First-principles data

Formula, Space group, Functional, Enthalpy of formation [eV atom⁻¹]
In2Ti5C3, R-3m, r²SCAN, -0.85